* AlPt9Sn2 (P4/mmm), neutral platinum vacancy defect (Vac_Pt) (site 3 of 4), 24-atom cell, from the pure elements: DFT-r2SCAN formation energy 1.05 eV
* ordered Cu2Zn0.5Cd0.5PbTe4 (Amm2): DFT-r2SCAN density of states within about 0.4 eV of the Fermi level 0.333 states/eV per atom
* CoTi4Zn3 (P4/mmm): PBEsol+DMFT largest lasting moment of a d shell in the paramagnet 0.430 μB, largest instantaneous moment of a d shell 1.746 μB
* Al5AsGaN5 (Cm): DFT-PBEsol volume 12.2 Å³ per atom
* GdPtSi, slab cut parallel to the (110) plane, about 7 Å thick, with Pd for the outermost Pt: DFT-HSE06 calculated band gap 0.00 eV
* TaSiC2 (P-4m2), neutral C vacancy (next to 2 Si and 2 Ta), 32-atom cell, from the pure elements: DFT-PBEsol formation energy 1.66 eV
* Ir3Si (I4/mcm), (101) facet, 4.4 Å film: vdW-DF2 work function 5.17 eV
* ClF6K (R-3), (11-20) facet, 7.5 Å film: DFT-r2SCAN ionization energy 8.49 eV